Crystal; System; Functional; Remark; Vertical transition level relative to the valence band maximum of GaN, q = -2 → -3 [eV]; Relaxation energy after the vertical transition from charge -2 to -3 [eV]; Vertical transition level relative to the valence band maximum of GaN, q = -3 → -2 [eV]; Relaxation energy after the vertical transition from charge -3 to -2 [eV]; Configuration-coordinate difference ΔQ between the -2 and -3 charge states [amu^½ Å]
a Ga vacancy near the interface of HfO2 on GaN(0001); 0.9 Å into the GaN from interface 1, the Ga face, (0001), of GaN against HfO2, at a site bonded to 3 N + 1 O; HSE06; "one site in one model; this method missed its lab check"; 2.85; 0.78; 1.41; 0.65; 2.5